DFT results

At the transition-state theory on optB88-vdW//r2SCAN+rVV10 (no better than guessing on published processes) level, the initial uptake of tricarbonyl(trimethylenemethane)ruthenium after the inhibitor bis(dimethylamino)dimethylsilane (100 Pa; a layer with a one-molecule gap in each cell wherever it stays, which leaves SiOCH with none) on disordered RuO2 layer on Ru(0001), with 3.8 OH per nm² (a model of ruthenium's native oxide) versus methylated amorphous SiO2 (a model of SiOCH), with 2.8 Si-CH3 and 1.4 OH per nm² (precursor supplied at 10 Pa) (remark: r2SCAN+rVV10 missed its lab check on sticking probabilities; first steps on ideal surfaces, not a film's selectivity; one patch of a glass that a learned potential made; the limits are for a further step that takes 1 s or no time; the slab may have a lower form; this approach missed its lab check on selectivity; uptake on SiOCH may be too low; uptake on oxidised Ru is rough) shows a lower limit of log10 of the uptake rate on oxidised Ru over that on SiOCH at 150 °C of 2.1, a lower limit of log10 of the uptake rate on oxidised Ru over that on SiOCH at 250 °C of -0.9, a lower limit of log10 of the uptake rate on oxidised Ru over that on SiOCH at 350 °C of -3.0, an upper limit of lg(R_Ru,ox/R_SiOCH) at T = 150 °C of 3.9, an upper limit of lg(R_Ru,ox/R_SiOCH) at T = 250 °C of 4.6 and an upper limit of lg(R_Ru,ox/R_SiOCH) at T = 350 °C of 5.9.